At the ωB97X-D3(BJ) level, gaseous Si(OMe)3(OtBu) (name: (tert-butoxy)trimethoxysilane) shows a Hirshfeld charge on the Si atom of 0.54 e, a Hirshfeld charge on each methoxo ligand of -0.15 e and a Hirshfeld charge on the tert-butoxo ligand of -0.12 e. At the ωB97X-D3(BJ) level, gaseous SiCl3(SH)⁺ (doublet, cation of: trichloro(sulfanyl)silane) shows a Hirshfeld charge on the Si atom of 0.39 e, a Hirshfeld charge on each Cl atom of 0.03 e, a Hirshfeld charge on the sulfanyl ligand of 0.53 e, a Hirshfeld spin population on the Si atom of 0.03, a lowest Hirshfeld spin population on one Cl atom of 0.00 and a highest Hirshfeld spin population on one Cl atom of 0.04. According to ωB97X-D3(BJ), gaseous SiH2(CF3)⁺ (singlet, rearranged, cation of: dihydrido(trifluoromethyl)silicon) has a Hirshfeld charge on the Si atom of 0.61 e and a Hirshfeld charge on each H atom of 0.00 e. According to ωB97X-D3(BJ), gaseous SiCpMe3 (name: (cyclopentadienyl)trimethylsilane) has a Hirshfeld charge on the Si atom of 0.39 e, a Hirshfeld charge on the cyclopentadienyl ligand of -0.12 e and a Hirshfeld charge on each methyl ligand of -0.09 e. According to ωB97X-D3(BJ), gaseous SiH2(SMe)⁻ (singlet, anion of: dihydrido(methanethiolato)silicon) has a Hirshfeld charge on the Si atom of -0.31 e, a Hirshfeld charge on each lone H on the central Si of -0.15 e and a Hirshfeld charge on the methanethiolato ligand of -0.38 e. At the ωB97X-D3(BJ) level, gaseous SiMe3(iPr) (name: isopropyltrimethylsilane) shows a Hirshfeld charge on the Si atom of 0.38 e, a Hirshfeld charge on each methyl ligand of -0.10 e and a Hirshfeld charge on the isopropyl ligand of -0.08 e. At the ωB97X-D3(BJ) level, gaseous SiMe2(vinyl) (name: dimethyl(vinyl)silicon) shows a Hirshfeld charge on the Si atom of 0.28 e, a Hirshfeld charge on each methyl ligand of -0.08 e, a Hirshfeld charge on the vinyl ligand of -0.11 e, a Hirshfeld spin population on the Si atom of 0.71, a Hirshfeld spin population on each methyl ligand of 0.07 and a Hirshfeld spin population on the vinyl ligand of 0.14. At the ωB97X-D3(BJ) level, gaseous SiMe(OMe)2⁻ (singlet, anion of: dimethoxo(methyl)silicon) shows a Hirshfeld charge on the Si atom of -0.05 e, a Hirshfeld charge on the methyl ligand of -0.27 e and a Hirshfeld charge on each methoxo ligand of -0.34 e. At the ωB97X-D3(BJ) level, gaseous SiHI2 (name: diiodosilyl radical) shows a Hirshfeld charge on the Si atom of 0.17 e, a Hirshfeld charge on the H atom of -0.05 e, a Hirshfeld charge on each I atom of -0.06 e, a Hirshfeld spin population on the Si atom of 0.65, a Hirshfeld spin population on the H atom of 0.06 and a Hirshfeld spin population on each I atom of 0.14. According to ωB97X-D3(BJ), gaseous SiH2(NMe2)2 (name: bis(dimethylamino)silane) has a Hirshfeld charge on the Si atom of 0.38 e, a Hirshfeld charge on each lone H on the central Si of -0.09 e and a Hirshfeld charge on each dimethylamido ligand of -0.09 e. At the ωB97X-D3(BJ) level, gaseous SiCl2(PMe3) (name: dichloro(trimethylphosphine)silicon) shows a Hirshfeld charge on the Si atom of 0.03 e, a Hirshfeld charge on each Cl atom of -0.21 e and a Hirshfeld charge on the trimethylphosphine ligand of 0.40 e. At the ωB97X-D3(BJ) level, gaseous Si(GeH3)Cl3⁻ (doublet, anion of: trichloro(germyl)silane) shows a Hirshfeld charge on the Si atom of 0.07 e, a Hirshfeld charge on the germyl ligand of -0.19 e, a least positive Hirshfeld charge on one Cl atom of -0.33 e, a most positive Hirshfeld charge on one Cl atom of -0.22 e, a Hirshfeld spin population on the Si atom of 0.54 and a Hirshfeld spin population on the germyl ligand of 0.06. According to ωB97X-D3(BJ), gaseous SiBr4 (name: silicon tetrabromide) has a Hirshfeld charge on the Si atom of 0.25 e and a Hirshfeld charge on each Br atom of -0.06 e. At the ωB97X-D3(BJ) level, gaseous SiMeF3⁺ (doublet, cation of: trifluoro(methyl)silane) shows a Hirshfeld charge on the Si atom of 0.83 e, a Hirshfeld charge on the methyl ligand of 0.45 e, a Hirshfeld charge on each F atom of -0.09 e, a Hirshfeld spin population on the Si atom of 0.20, a Hirshfeld spin population on the methyl ligand of 0.66 and a Hirshfeld spin population on each F atom of 0.05. According to ωB97X-D3(BJ), gaseous SiF(OH)⁻ (doublet, anion of: fluoro(hydroxo)silicon) (remark: more diffuse functions might bind the anion more; the ion is at best metastable) has a Hirshfeld charge on the Si atom of -0.39 e, a Hirshfeld charge on the F atom of -0.32 e, a Hirshfeld charge on the hydroxo ligand of -0.29 e, a Hirshfeld spin population on the Si atom of 0.87, a Hirshfeld spin population on the F atom of 0.05 and a Hirshfeld spin population on the hydroxo ligand of 0.08. According to ωB97X-D3(BJ), gaseous SiMe(OEt)⁺ (doublet, cation of: ethoxo(methyl)silicon) has a Hirshfeld charge on the Si atom of 0.71 e, a Hirshfeld charge on the methyl ligand of 0.16 e, a Hirshfeld charge on the ethoxo ligand of 0.13 e, a Hirshfeld spin population on the Si atom of 0.67, a Hirshfeld spin population on the methyl ligand of 0.20 and a Hirshfeld spin population on the ethoxo ligand of 0.13. At the ωB97X-D3(BJ) level, gaseous SiEt(OMe)2⁺ (singlet, cation of: ethyldimethoxosilicon) shows a Hirshfeld charge on the Si atom of 0.76 e, a Hirshfeld charge on the ethyl ligand of 0.16 e and a Hirshfeld charge on each methoxo ligand of 0.04 e. At the ωB97X-D3(BJ) level, gaseous Si(OH)3⁺ (singlet, cation of: trihydroxosilicon) shows a Hirshfeld charge on the Si atom of 0.92 e and a Hirshfeld charge on each hydroxo ligand of 0.03 e. At the ωB97X-D3(BJ) level, gaseous SiMe2(iPr)⁻ (singlet, anion of: isopropyldimethylsilicon) shows a Hirshfeld charge on the Si atom of -0.15 e, a Hirshfeld charge on each methyl ligand of -0.26 e and a Hirshfeld charge on the isopropyl ligand of -0.33 e. According to ωB97X-D3(BJ), gaseous Si(OEt)⁺ (singlet, cation of: ethoxosilicon) has a Hirshfeld charge on the Si atom of 0.83 e and a Hirshfeld charge on the ethoxo ligand of 0.16 e. According to ωB97X-D3(BJ), gaseous SiH2(NEt2) (name: (diethylamido)dihydridosilicon) has a Hirshfeld charge on the Si atom of 0.19 e, a Hirshfeld charge on each lone H on the central Si of -0.08 e, a Hirshfeld charge on the diethylamido ligand of -0.03 e, a Hirshfeld spin population on the Si atom of 0.69, a Hirshfeld spin population on each lone H on the central Si of 0.06 and a Hirshfeld spin population on the diethylamido ligand of 0.19. At the ωB97X-D3(BJ) level, gaseous SiF(OMe)⁻ (doublet, anion of: fluoro(methoxo)silicon) (remark: the ion is at best metastable) shows a Hirshfeld charge on the Si atom of -0.32 e, a Hirshfeld charge on the F atom of -0.31 e, a Hirshfeld charge on the methoxo ligand of -0.38 e, a Hirshfeld spin population on the Si atom of 0.83, a Hirshfeld spin population on the F atom of 0.06 and a Hirshfeld spin population on the methoxo ligand of 0.12. At the ωB97X-D3(BJ) level, gaseous SiCl(OH)⁻ (doublet, anion of: chloro(hydroxo)silicon) shows a Hirshfeld charge on the Si atom of -0.32 e, a Hirshfeld charge on the Cl atom of -0.40 e, a Hirshfeld charge on the hydroxo ligand of -0.28 e, a Hirshfeld spin population on the Si atom of 0.84, a Hirshfeld spin population on the Cl atom of 0.07 and a Hirshfeld spin population on the hydroxo ligand of 0.09. At the ωB97X-D3(BJ) level, gaseous SiOClBr (name: bromochlorooxosilicon) shows a Hirshfeld charge on the Si atom of 0.50 e, a Hirshfeld charge on the O atom of -0.45 e, a Hirshfeld charge on the Cl atom of -0.04 e and a Hirshfeld charge on the Br atom of -0.01 e. At the ωB97X-D3(BJ) level, gaseous Si(OH)3(OEt)⁺ (doublet, cation of: ethoxytrihydroxysilane) shows a Hirshfeld charge on the Si atom of 0.66 e, a Hirshfeld charge on each hydroxo ligand of -0.06 e, a Hirshfeld charge on the ethoxo ligand of 0.52 e, a Hirshfeld spin population on the Si atom of 0.02, a lowest Hirshfeld spin population on one hydroxo ligand of 0.00 and a highest Hirshfeld spin population on one hydroxo ligand of 0.01. According to ωB97X-D3(BJ), gaseous SiF2I2⁻ (doublet, anion of: difluorodiiodosilane) has a Hirshfeld charge on the Si atom of 0.21 e, a Hirshfeld charge on each F atom of -0.24 e, a Hirshfeld charge on each I atom of -0.36 e, a Hirshfeld spin population on the Si atom of 0.42, a Hirshfeld spin population on each F atom of 0.02 and a Hirshfeld spin population on each I atom of 0.27. According to ωB97X-D3(BJ), gaseous SiMe2Br⁻ (singlet, anion of: bromodimethylsilicon) has a Hirshfeld charge on the Si atom of -0.12 e, a Hirshfeld charge on each methyl ligand of -0.25 e and a Hirshfeld charge on the Br atom of -0.37 e. At the ωB97X-D3(BJ) level, gaseous SiH2(vinyl)⁺ (singlet, cation of: dihydrido(vinyl)silicon) shows a Hirshfeld charge on the Si atom of 0.75 e, a Hirshfeld charge on each lone H on the central Si of 0.01 e and a Hirshfeld charge on the vinyl ligand of 0.23 e. At the ωB97X-D3(BJ) level, gaseous SiH2(PMe3)⁻ (doublet, in loosely held pieces, anion of: dihydrido(trimethylphosphine)silicon) (remark: the ion is at best metastable) shows a Hirshfeld charge on the Si atom of -0.53 e and a Hirshfeld spin population on the Si atom of 0.88. According to ωB97X-D3(BJ), gaseous SiBr(NMe2)⁺ (doublet, cation of: bromo(dimethylamido)silicon) has a Hirshfeld charge on the Si atom of 0.60 e, a Hirshfeld charge on the Br atom of 0.15 e, a Hirshfeld charge on the dimethylamido ligand of 0.24 e, a Hirshfeld spin population on the Si atom of 0.72, a Hirshfeld spin population on the Br atom of 0.19 and a Hirshfeld spin population on the dimethylamido ligand of 0.09. At the ωB97X-D3(BJ) level, gaseous SiH2(OtBu) (name: (tert-butoxo)dihydridosilicon) shows a Hirshfeld charge on the Si atom of 0.26 e, a Hirshfeld charge on each lone H on the central Si of -0.07 e, a Hirshfeld charge on the tert-butoxo ligand of -0.10 e, a Hirshfeld spin population on the Si atom of 0.75, a Hirshfeld spin population on each lone H on the central Si of 0.06 and a Hirshfeld spin population on the tert-butoxo ligand of 0.12. At the ωB97X-D3(BJ) level, gaseous Si(NEt2)2 (name: bis(diethylamido)silicon) shows a Hirshfeld charge on the Si atom of 0.15 e and a Hirshfeld charge on each diethylamido ligand of -0.07 e.